1. amorphous ternary oxide containing indium and zinc in a mole ratio of 5 to 1, O atom (bonded to 4 In; 2.82 Å from the defect) at interstitial H (charge -1; as H on metal; nearest metals In at 1.8 Å, In at 2.1 Å, In at 2.8 Å, In at 3.1 Å and In at 3.2 Å): r2SCAN (remark: such values missed their lab check; a learned potential made the glass; usually not the lowest form at this charge) ¹⁷O quadrupole coupling constant (C_Q) -2.54 MHz, ηQ 0.33
2. amorphous In-Ga-Zn oxide (In:Ga:Zn = 1:2:1), O atom (bonded to 1 In and 2 Ga at 1.82 to 2.04 Å), defect-free, quenched sample 8: r²SCAN with semicore states (remark: such values missed their lab check; a learned potential made the glass; the sign means little, as η is near 1) ¹⁷O quadrupole coupling constant (C_Q) -3.62 MHz
3. amorphous ternary oxide containing indium and zinc in a mole ratio of 2 to 1, O atom (bonded to 3 In and 1 Zn at 2.03 to 2.19 Å), undefected host, quenched structure no. 6: r²SCAN with semicore states (remark: such values missed their lab check; a learned potential made the glass) ¹⁷O quadrupole coupling constant (C_Q) 1.22 MHz
4. amorphous ternary oxide containing gallium and zinc in a mole ratio of 1 to 5, O atom (bonded to 1 Ga and 3 Zn at 1.90 to 2.13 Å), undefected host, quenched structure no. 7: r²SCAN with semicore states (remark: such values missed their lab check; a learned potential made the glass) ¹⁷O quadrupole coupling constant (C_Q) -3.81 MHz
5. a-In–Ga–Zn–O with cation ratio In:Ga:Zn = 2:1:3, O atom (bonded to 1 In and 3 Zn; 3.69 Å from the defect) at interstitial H (charge -1; as a hydroxyl; nearest metals Zn at 2.5 Å, Zn at 2.6 Å, In at 2.8 Å, Ga at 3.0 Å and In at 3.2 Å): LAK on r²SCAN geometries (remark: such values missed their lab check; a learned potential made the glass; it may ionize in a larger cell; metals trap two of the electrons, and in HSE06 such forms are almost never as stable as charge +1; includes a lasting rearrangement of the glass) ¹⁷O quadrupole coupling constant (C_Q) -1.90 MHz
6. amorphous Ga2O3, O atom (bonded to 3 Ga; 2.76 Å from the defect) (the lower in coupling of 2 such) at an O vacancy holding one H (charge +1; as H on metal; the missing O was bonded to 3 Ga; nearest metals Ga at 1.9 Å, Ga at 2.2 Å, Ga at 2.6 Å, Ga at 2.7 Å and Ga at 2.9 Å): r2SCAN (remark: such values missed their lab check; a learned potential made the glass) ¹⁷O quadrupole coupling constant (C_Q) 4.60 MHz, ηQ 0.36
7. amorphous InGaZnO4, O atom (bonded to 2 In and 1 Ga; 2.96 Å from the defect) at an O vacancy with one H 3.5 Å away (charge -1; as H on metal; the missing O was bonded to 3 In and 1 Zn; the metals nearest to the vacant site are Zn at 1.5 Å, Zn at 1.7 Å, Zn at 1.8 Å, Zn at 2.4 Å and Zn at 3.2 Å): r2SCAN (remark: such values missed their lab check; a learned potential made the glass; metals trap two of the electrons, and in HSE06 such forms are almost never as stable as charge +1; includes a lasting rearrangement of the glass) ¹⁷O quadrupole coupling constant (C_Q) 3.20 MHz, ηQ 0.20
8. amorphous ternary oxide containing gallium and zinc in a mole ratio of 5 to 1, O atom (bonded to 3 Ga; 3.41 Å from the defect) at an O vacancy (charge 0; the missing O was bonded to 2 Ga and 1 Zn; nearest metals Ga at 1.6 Å, Ga at 1.6 Å, Zn at 2.3 Å, Ga at 2.9 Å and Ga at 3.2 Å): HSE06 on r²SCAN geometries (remark: such values missed their lab check; a learned potential made the glass) ¹⁷O quadrupole coupling constant (C_Q) 4.56 MHz
9. amorphous In-Ga oxide (In:Ga = 2:1), O atom (bonded to 3 In and 1 Ga at 1.95 to 2.43 Å), defect-free, quenched sample 5: r²SCAN with semicore states (remark: such values missed their lab check; a learned potential made the glass; the sign means little, as η is near 1) ¹⁷O quadrupole coupling constant (C_Q) -2.12 MHz
10. amorphous ternary oxide containing gallium and zinc in a mole ratio of 2 to 1, O atom (bonded to 2 Ga and 1 Zn at 1.84 to 1.99 Å) (the lower in coupling of 2 such), undefected host, quenched structure no. 4: r²SCAN with semicore states (remark: such values missed their lab check; a learned potential made the glass) ¹⁷O quadrupole coupling constant (C_Q) 4.19 MHz
11. a-In–Ga–Zn–O with cation ratio In:Ga:Zn = 1:1:4, O atom (bonded to 1 In and 3 Zn; 2.91 Å from the defect) at an O vacancy with one H 4.2 Å away (charge -1; as H on metal; the missing O was bonded to 4 Zn; the metals nearest to the vacant site are Zn at 1.5 Å, Zn at 1.7 Å, In at 2.1 Å, Zn at 2.7 Å and Zn at 3.3 Å): r2SCAN (remark: such values missed their lab check; a learned potential made the glass; it may ionize in a larger cell; metals trap two of the electrons, and in HSE06 such forms are almost never as stable as charge +1; the sign means little, as η is near 1) ¹⁷O quadrupole coupling constant (C_Q) 2.82 MHz, ηQ 0.99
12. amorphous In-Ga oxide (In:Ga = 1:1), O atom (bonded to 1 In and 2 Ga; 2.65 Å from the defect) at interstitial H (charge -1; as a hydroxyl; nearest metals Ga at 2.3 Å, Ga at 2.6 Å, In at 2.6 Å, In at 2.9 Å and Ga at 3.1 Å): HSE06 on r²SCAN geometries (remark: such values missed their lab check; a learned potential made the glass; metals trap two of the electrons, and in HSE06 such forms are almost never as stable as charge +1; includes a lasting rearrangement of the glass) ¹⁷O quadrupole coupling constant (C_Q) 5.20 MHz
13. a-In–Ga–Zn–O with cation ratio In:Ga:Zn = 3:1:1, O atom (bonded to 2 In and 2 Ga; 2.57 Å from the defect) at interstitial H (charge +1; as a hydroxyl; nearest metals Ga at 2.4 Å, In at 2.6 Å, Ga at 2.6 Å, In at 2.9 Å and In at 2.9 Å): r2SCAN (remark: such values missed their lab check; a learned potential made the glass) ¹⁷O quadrupole coupling constant (C_Q) 2.16 MHz, ηQ 0.58
14. amorphous In-Zn oxide (In:Zn = 1:1), O atom (bonded to 1 In and 3 Zn at 1.95 to 2.14 Å), defect-free, quenched sample 6: r²SCAN with semicore states (remark: such values missed their lab check; a learned potential made the glass) ¹⁷O quadrupole coupling constant (C_Q) 1.50 MHz
15. amorphous In-Ga oxide (In:Ga = 1:5), O atom (bonded to 3 Ga at 1.86 to 2.03 Å), defect-free, quenched sample 8: LAK on r²SCAN geometries (remark: such values missed their lab check; a learned potential made the glass) ¹⁷O quadrupole coupling constant (C_Q) 4.22 MHz
16. a-In–Ga–Zn–O with cation ratio In:Ga:Zn = 1:4:1, O atom (bonded to 2 In, 1 Ga and 1 Zn at 1.85 to 2.34 Å), undefected host, quenched structure no. 5: r²SCAN with semicore states (remark: such values missed their lab check; a learned potential made the glass) ¹⁷O quadrupole coupling constant (C_Q) 3.61 MHz
17. amorphous ternary oxide containing indium and zinc in a mole ratio of 1 to 5, O atom (bonded to 1 In and 3 Zn; 3.82 Å from the defect) at interstitial H (charge -1; as a hydroxyl; nearest metals Zn at 2.4 Å, Zn at 2.4 Å, In at 2.6 Å, Zn at 2.7 Å and In at 2.9 Å): HSE06 on r²SCAN geometries (remark: such values missed their lab check; a learned potential made the glass; it may ionize in a larger cell; metals trap two of the electrons, and in HSE06 such forms are almost never as stable as charge +1) ¹⁷O quadrupole coupling constant (C_Q) -2.22 MHz
18. amorphous In2O3, O atom (bonded to 3 In; 2.64 Å from the defect) at interstitial H (charge -1; as a hydroxyl; nearest metals In at 2.6 Å, In at 2.7 Å, In at 2.8 Å, In at 3.5 Å and In at 3.6 Å): r2SCAN (remark: such values missed their lab check; a learned potential made the glass; the structure isn't a minimum in HSE06; it may ionize in a larger cell; metals trap two of the electrons, and in HSE06 such forms are almost never as stable as charge +1; includes a lasting rearrangement of the glass) ¹⁷O quadrupole coupling constant (C_Q) 4.34 MHz, ηQ 0.64
19. a-In–Ga–Zn–O with cation ratio In:Ga:Zn = 2:3:1, O atom (bonded to 3 Ga; to 1 In and 3 Ga without the defect; 2.73 Å from the defect) at an O vacancy holding two H (charge +2; as one H on metal and a hydroxyl; the missing O was bonded to 1 In and 2 Ga; nearest metals Ga at 1.8 Å, In at 2.2 Å, Ga at 2.5 Å, Ga at 3.4 Å and Ga at 3.8 Å): LAK on r²SCAN geometries (remark: such values missed their lab check; a learned potential made the glass) ¹⁷O quadrupole coupling constant (C_Q) -3.25 MHz
20. a-In–Ga–Zn–O with cation ratio In:Ga:Zn = 2:1:2, O atom (bonded to 3 In and 1 Zn at 2.02 to 2.18 Å), undefected host, quenched structure no. 7: LAK on r²SCAN geometries (remark: such values missed their lab check; a learned potential made the glass) ¹⁷O quadrupole coupling constant (C_Q) 1.62 MHz
21. a-In–Ga–Zn–O with cation ratio In:Ga:Zn = 3:2:1, O atom (bonded to 1 In, 1 Ga and 1 Zn; 3.21 Å from the defect) at interstitial H (charge +1; as a hydroxyl; nearest metals Ga at 2.5 Å, In at 2.7 Å, Zn at 2.8 Å, Ga at 3.1 Å and In at 3.1 Å): r2SCAN (remark: such values missed their lab check; a learned potential made the glass; includes a lasting rearrangement of the glass) ¹⁷O quadrupole coupling constant (C_Q) 6.07 MHz, ηQ 0.39
22. amorphous In-Ga-Zn oxide (In:Ga:Zn = 4:1:1), O atom (bonded to 1 In and 2 Ga; 2.92 Å from the defect) at interstitial H (charge -1; as a hydroxyl; nearest metals In at 2.4 Å, Ga at 2.5 Å, In at 2.5 Å, In at 2.6 Å and Zn at 2.7 Å): LAK on r²SCAN geometries (remark: such values missed their lab check; a learned potential made the glass; it may ionize in a larger cell; metals trap two of the electrons, and in HSE06 such forms are almost never as stable as charge +1; includes a lasting rearrangement of the glass) ¹⁷O quadrupole coupling constant (C_Q) 4.31 MHz
23. amorphous ternary oxide containing indium and gallium in a mole ratio of 3 to 1, O atom (bonded to 2 In and 1 Ga; 2.82 Å from the defect) at an O vacancy (charge +2; the missing O was bonded to 3 In; nearest metals In at 2.2 Å, In at 2.3 Å, In at 2.4 Å, Ga at 3.6 Å and Ga at 3.8 Å): LAK on r²SCAN geometries (remark: such values missed their lab check; a learned potential made the glass; includes a lasting rearrangement of the glass) ¹⁷O quadrupole coupling constant (C_Q) 5.87 MHz
24. amorphous ternary oxide containing indium and gallium in a mole ratio of 1 to 2, O atom (bonded to 1 In and 2 Ga; to 1 In and 3 Ga without the defect; 3.62 Å from the defect) at an O vacancy (charge 0; the missing O was bonded to 2 In and 1 Ga; nearest metals Ga at 1.4 Å, In at 2.1 Å, In at 2.5 Å, Ga at 2.9 Å and Ga at 3.3 Å): HSE06 on r²SCAN geometries (remark: such values missed their lab check; a learned potential made the glass) ¹⁷O quadrupole coupling constant (C_Q) 5.85 MHz